Calculated properties

When the (10-14) surface of Sr2AuO2I (space group R-3m) is calculated with r2SCAN+rVV10, the ionization potential is 4.6 eV.